Calculated properties

Calculations on a surface Y atom (bonded to 6 O, and to O of the adsorbate; 1.2 Å below the adsorbate-free surface's top heavy atom) beside reacted MoO2Cl2 (split into ClMoO2 (on O and Y) and Cl (on Y)) on hydroxyl-terminated bixbyite Y2O3(111) with 3.1 bridging OH groups per square nanometer (0.52 nm⁻² coverage) with PBEsol ΔSCF on r2SCAN+rVV10 geometries (remark: its lab check passed, but had no case like this; other products may be lower; less sure for a transition metal in a compound) yield an Y 3d5/2 core-level shift with respect to the substrate line of 0.36 eV.